## Ga16Pd7Hf6 (Fm-3m)
r²SCAN results
heat of formation: -0.55 eV per atom

## Fe2RaSe4 (I4/m)
HSE results
calculated direct band gap: 2.22 eV
calculated E_gap with SO coupling: 1.84 eV

## AlCuTe2 (I-42d)
HSE results
calculated VBM–CBM gap: 2.26 eV
experimental value: band gap 2.06 eV

## Ba3Ca4Au4 (Immm)
r²SCAN results
remark: metallic, and in good metals electrons carry most of the heat
Pugh's ductility index (B/G): 3.23
P-wave velocity V_P: 2.65 km/s
transverse elastic wave velocity v_t: 1.24 km/s
mean sound velocity v_m: 1.40 km/s
Debye temperature (Θ_D): 130 K
minimal lattice thermal conductivity (k_min): 0.28 W m⁻¹ K⁻¹